Calculated properties

Within PET-OMat-S (machine-learned potential), Mg4SnTe2Se3 (No. 8) (remark: doubtful: the cell and its end members may not have kept one structure) is found to have a ΔE_mix vs. Imm2 Mg4SnTe5 and Imm2 Mg4SnSe5 of 2.542 meV atom⁻¹.
Mg4SnTeSe4 (No. 8) was studied in GGA-PBEsol (remark: doubtful: the cell and its end members may not have kept one structure), where its ΔE_mix vs. Imm2 Mg4SnTe5 and Imm2 Mg4SnSe5 equals 4.880 meV atom⁻¹.